DFT results

We ran r2SCAN, for the best-conducting or the mean polarisation on LiZrSe2 (P-3m1) and found that its threshold energy for interband transitions to give ε″ = 1 (most conductive or averaged polarisation) is 0.58 eV and its lowest plasmon resonance energy (max-conductivity or avg. polarization) is 1.59 eV.

When Sc2NF2 (P-3m1, #164) is calculated with r2SCAN, for the best-conducting or the mean polarisation, the threshold energy for interband transitions to give ε″ = 1 (most conductive or averaged polarisation) is 2.28 eV and the lowest plasmon resonance energy (max-conductivity or avg. polarization) is 2.16 eV.

When HgBi3Ba4O12 (R-3, #148) is calculated with r2SCAN+rVV10, for the best-conducting or the mean polarisation, the threshold energy for interband transitions to give ε″ = 1 (most conductive or averaged polarisation) is 1.60 eV and the lowest plasmon resonance energy (max-conductivity or avg. polarization) is 1.01 eV.

We ran r2SCAN, for the best-conducting or the mean polarisation on Al2SmC2 (P-3m1, #164) and found that its threshold energy for interband transitions to give ε″ = 1 (most conductive or averaged polarisation) is 1.07 eV.

When Sn3SbO8 (Immm, #71) is calculated with r2SCAN, for the best-conducting or the mean polarisation, the threshold energy for interband transitions to give ε″ = 1 (most conductive or averaged polarisation) is 1.40 eV and the lowest plasmon resonance energy (max-conductivity or avg. polarization) is 1.80 eV.

We ran r2SCAN, for the best-conducting or the mean polarisation on TaBa2O4 (Pnma, #62) and found that its threshold energy for interband transitions to give ε″ = 1 (most conductive or averaged polarisation) is 0.84 eV.

When VGaInO4 (R3m, #160) is calculated with r2SCAN, for the best-conducting or the mean polarisation, the threshold energy for interband transitions to give ε″ = 1 (most conductive or averaged polarisation) is 0.97 eV and the lowest plasmon resonance energy (max-conductivity or avg. polarization) is 2.49 eV.